First-principles data

According to r²SCAN, Re on Si's site at the perfect 60° dislocation in Si [Fd-3m] (Burgers vector 1/2⟨110⟩, line along ⟨110⟩, glide plane (111), core structure: glide set, with a 5/7 ring and its core atoms paired along the line, one defect per 15.4 Å of line) has a distance from Re to its nearest atom (at the core, charge -1) of 2.26 Å, a Löwdin charge of Re (at the core, charge -1) of 0.04 e, a distance of its best site from the core's centre (charge -1) of 2.4 Å and an excess Voronoi volume of its best site in the clean core (charge -1) of -7.7 %.